{"compound": "Mo3V3Ge2", "space_group": "R32", "method": "r²SCAN", "enthalpy of formation [eV atom⁻¹]": -0.36}